Calculated properties

crystal & symmetry & system & functional & remark & result \\
\hline
B11 TiAg & P4/nmm & (100) surface, 5.7 Å film & DFT-PBEsol & - & mean distance to the nearest neighbour 2.722 Å; distance between the film's outermost nuclei 4.285 Å; shortest distance between two atoms 2.636 Å \\
VWMoSi6 & Fmm2 & (100) surface, 9.0 Å film & DFT-PBEsol & - & mean distance to the nearest neighbour 2.521 Å; distance between the film's outermost nuclei 6.820 Å; shortest distance between two atoms 2.490 Å \\
tetragonal FeTe & - & nanosheet, 2 layers & PBE+D3(BJ) & - & mean distance to the nearest neighbour 2.555 Å; height between the outermost atoms 10.06 Å; mean spacing of the layers 6.358 Å \\
Na2CoSnO4(0 1 0) & C2/m, monoclinic & 7.9 Å film & DFT-PBE & - & mean distance to the nearest neighbour 2.065 Å; distance between the film's outermost nuclei 6.421 Å; shortest distance between two atoms 1.795 Å \\
ZnO(10-10) & - & 5.6 Å film & DFT-PBEsol & - & mean distance to the nearest neighbour 1.873 Å; distance between the film's outermost nuclei 3.821 Å; shortest distance between two atoms 1.851 Å \\
CoNiSi4(1 0 1) & P4/mmm, tetragonal & 12.3 Å film & DFT-PBEsol & - & mean distance to the nearest neighbour 2.286 Å; distance between the film's outermost nuclei 10.65 Å; shortest distance between two atoms 2.253 Å \\
AuAlSn2(11-20) & P-3m1, trigonal & 9.0 Å film & DFT-PBEsol & - & mean distance to the nearest neighbour 2.704 Å; distance between the film's outermost nuclei 7.000 Å; shortest distance between two atoms 2.582 Å \\
CrNbO4 & I-4m2 & (100) surface, 7.7 Å film & DFT-r2SCAN & - & mean distance to the nearest neighbour 1.901 Å; distance between the film's outermost nuclei 6.392 Å; shortest distance between two atoms 1.802 Å \\
LiVOS(11-20) & R3m, rhombohedral & 4.4 Å film & DFT-PBEsol & doubtful: the cells may differ in a second way, such as a distortion that only some of them made, so their differences needn't come from the stated change & mean distance to the nearest neighbour 1.964 Å; distance between the film's outermost nuclei 3.975 Å; shortest distance between two atoms 1.828 Å \\
Si2CGe & R3m & (11-20) surface, 6.9 Å film & DFT-PBE & - & mean distance to the nearest neighbour 2.015 Å; distance between the film's outermost nuclei 6.813 Å; shortest distance between two atoms 1.846 Å \\
MgZn2S3(11-20) & R3m, rhombohedral & 3.8 Å film & DFT-PBEsol & - & mean distance to the nearest neighbour 2.262 Å; distance between the film's outermost nuclei 2.401 Å; shortest distance between two atoms 2.239 Å \\
SnCuO2 & P4mm, tetragonal & nanosheet, 2 layers & PBE+D3(BJ) & - & mean distance to the nearest neighbour 2.025 Å; height between the outermost atoms 5.893 Å; mean spacing of the layers 4.339 Å \\
Al3PAs2(0 1 0) & Imm2, orthorhombic & 18.0 Å film & DFT-PBE & - & mean distance to the nearest neighbour 2.412 Å; distance between the film's outermost nuclei 16.44 Å; shortest distance between two atoms 2.353 Å \\
Bi2Te3-type In2Te3 & - & nanosheet, 1 layer & PBE+D3(BJ) & - & mean distance to the nearest neighbour 2.931 Å; height between the outermost atoms 7.074 Å; lattice constant a 4.203 Å \\
vacancy-ordered double perovskite Rb2PdCl6 & Fm-3m & (111) surface, 11.4 Å film & DFT-r2SCAN & - & mean distance to the nearest neighbour 2.580 Å; distance between the film's outermost nuclei 8.443 Å; shortest distance between two atoms 2.329 Å \\
PdAl & - & slab cut parallel to the (110) plane, about 9 Å thick, with Ca for the outermost Al & DFT-PBEsol & - & mean distance to the nearest neighbour 2.603 Å; height between the outermost atoms 8.024 Å; distance from a replaced site to the nearest atom of the rest of the film 2.813 Å \\
In2Ga2P3As & R3m & (11-20) surface, 4.1 Å film & DFT-PBE & - & mean distance to the nearest neighbour 2.391 Å; distance between the film's outermost nuclei 2.954 Å; shortest distance between two atoms 2.311 Å \\
LiCaMg2(1 1 0) & P4/mmm, tetragonal & 7.7 Å film & DFT-PBE & - & mean distance to the nearest neighbour 3.043 Å; distance between the film's outermost nuclei 5.453 Å; shortest distance between two atoms 2.834 Å \\
Na3Ag2F5 & Immm & (010) surface, 9.7 Å film & DFT-PBE & - & mean distance to the nearest neighbour 2.384 Å; distance between the film's outermost nuclei 7.490 Å; shortest distance between two atoms 2.326 Å \\
anatase HfO2(1 1 0) & I41/amd, tetragonal & 5.7 Å film & DFT-PBE & - & mean distance to the nearest neighbour 1.973 Å; distance between the film's outermost nuclei 4.632 Å; shortest distance between two atoms 1.954 Å \\
CoZnOS(11-20) & P3m1, trigonal & 6.9 Å film & DFT-PBEsol & - & mean distance to the nearest neighbour 1.970 Å; distance between the film's outermost nuclei 6.115 Å; shortest distance between two atoms 1.818 Å \\
SiC(11-20) & P3m1, trigonal & 6.2 Å film & DFT-PBE & - & mean distance to the nearest neighbour 1.718 Å; distance between the film's outermost nuclei 4.769 Å; shortest distance between two atoms 1.357 Å \\
Ru2Ir & Immm & (100) surface, 9.5 Å film & DFT-PBE & - & mean distance to the nearest neighbour 2.608 Å; distance between the film's outermost nuclei 7.876 Å; shortest distance between two atoms 2.569 Å \\
SrNi2Ge2(1 0 0) & I4/mmm, tetragonal & 4.2 Å film & DFT-PBE & - & mean distance to the nearest neighbour 2.456 Å; distance between the film's outermost nuclei 2.472 Å; shortest distance between two atoms 2.346 Å \\